Computed values

Q: What does HSE give for Ba2MnSnO6 (Fm-3m)?
A: The electronic permittivity is 5.53, the refractive index is 2.35, the birefringence is 0.000, the reflectance below the gap is 0.163 and the electronic polarisability is 18.6 Å³ per formula unit.

Q: What does HSE give for LiMnTiF6 (P321)?
A: The electronic permittivity is 2.31, the refractive index is 1.52, the birefringence is 0.002, the reflectance below the gap is 0.043 and the electronic polarisability is 7.55 Å³ per formula unit.

Task: estimate the r²SCAN and r²SCAN+rVV10 result for BaTe2F10 (C2/c).
Answer: electronic permittivity 2.57, ionic permittivity 5.30, refractive index 1.60, birefringence 0.076, reflectance below the gap 0.054 and electronic polarisability 15.7 Å³ per formula unit

Q: What does HSE give for MnHfSnO6 (P42nm)?
A: The electronic permittivity is 5.15, the refractive index is 2.27, the birefringence is 0.135, the reflectance below the gap is 0.151 and the electronic polarisability is 14.1 Å³ per formula unit.

Task: estimate the r²SCAN result for sodium cadmium orthophosphate (Pnma).
Answer: electronic permittivity 2.78, ionic permittivity 3.98, refractive index 1.67, birefringence 0.038, reflectance below the gap 0.062 and electronic polarisability 7.91 Å³ per formula unit

Q: What does HSE give for Ag3PtF7 (Cm)?
A: The electronic permittivity is 3.09, the refractive index is 1.76, the birefringence is 0.065, the reflectance below the gap is 0.075 and the electronic polarisability is 15.6 Å³ per formula unit.

Task: estimate the r²SCAN+U and HSE06 result for Fe2BP3O12 (P63/m).
Answer: electronic permittivity 3.09, ionic permittivity 4.62, refractive index 1.76, birefringence 0.016, reflectance below the gap 0.076 and electronic polarisability 20.4 Å³ per formula unit

Task: estimate the HSE result for CoRuF6 (R-3).
Answer: electronic permittivity 2.86, refractive index 1.69, birefringence 0.035, reflectance below the gap 0.066 and electronic polarisability 9.09 Å³ per formula unit

Q: What does HSE give for cubic barium dichloride (Fm-3m)?
A: The electronic permittivity is 2.76, the refractive index is 1.66, the birefringence is 0.000, the reflectance below the gap is 0.062 and the electronic polarisability is 8.54 Å³ per formula unit.
Measurements on BaCl2 (monoclinic) find a refractive index of 1.736 (at 589 nm).

Task: estimate the HSE result for perovskite RbUO3.
Answer: electronic permittivity 4.26, refractive index 2.06, birefringence 0.000, reflectance below the gap 0.121 and electronic polarisability 10.1 Å³ per formula unit

Q: What does r²SCAN give for chalcopyrite zinc silicon diphosphide (I-42d)?
A: The electronic permittivity is 9.49, the ionic permittivity is 1.74, the refractive index is 3.08, the birefringence is 0.016, the reflectance below the gap is 0.260 and the electronic polarisability is 13.3 Å³ per formula unit.
In experiments on it, the electronic permittivity is 9.26 (in the basal plane, 300 K, infrared reflectivity), the refractive index is 3.31 (at 600 nm, in the basal plane, 300 K) and the size of the birefringence is 0.007 (at 2066 nm, 300 K).

Task: estimate the HSE result for Li2Nb4O11 (C2/m).
Answer: electronic permittivity 3.62, refractive index 1.90, birefringence 0.222, reflectance below the gap 0.097 and electronic polarisability 25.8 Å³ per formula unit

Task: estimate the r²SCAN+U and HSE06 result for calcite-type cobalt(II) carbonate.
Answer: electronic permittivity 3.28, ionic permittivity 4.11, refractive index 1.81, birefringence 0.225, reflectance below the gap 0.083 and electronic polarisability 4.83 Å³ per formula unit
In the lab, it shows a refractive index of 1.855 (at 589 nm, in the basal plane, 298 K) and a size of the birefringence of 0.254 (sphaerocobaltite).

Q: What does HSE give for Gd(NO3)(OH)2 (P21)?
A: The electronic permittivity is 2.95, the refractive index is 1.72, the birefringence is 0.124, the reflectance below the gap is 0.070 and the electronic polarisability is 8.28 Å³ per formula unit.

Q: What does r²SCAN give for Lu2MoO6 (I-42m)?
A: The electronic permittivity is 4.00, the ionic permittivity is 7.67, the refractive index is 2.00, the birefringence is 0.024, the reflectance below the gap is 0.111 and the electronic polarisability is 14.5 Å³ per formula unit.

Task: estimate the HSE result for SrCoSbO5 (C2/c).
Answer: electronic permittivity 4.09, refractive index 2.02, birefringence 0.170, reflectance below the gap 0.115 and electronic polarisability 13.0 Å³ per formula unit